{"compound": "pair of neutral I and Hg atoms in vacuum", "system": "interaction energy as a fraction of the bare internuclear repulsion, lowest state identified", "method": "scalar-relativistic r²SCAN", "remark": "not checked against measurements", "screening function of the repulsive pair potential at 0.4 Å": 0.0591, "screening function of the repulsive pair potential at 0.45 Å": 0.0466, "screening function of the repulsive pair potential at 0.5 Å": 0.0376, "screening function of the repulsive pair potential at 0.6 Å": 0.0254, "screening function of the repulsive pair potential at 0.7 Å": 0.0172, "screening function of the repulsive pair potential at 0.8 Å": 0.0119}
{"compound": "amorphous InGaZnO4 network", "system": "one H2 molecule, deepest energy well in a single cell, centered 2.5 Å from the closest atom of the undisturbed matrix, with a closest contact of 2.20 Å between H and O", "method": "rev-vdW-DF2 on r²SCAN+rVV10 geometries", "remark": "not checked against measurements; a learned potential made the glass; for the intact gas, which may also react with the glass", "solution energy (relative to the free gas, negative if bound) [eV]": -0.02}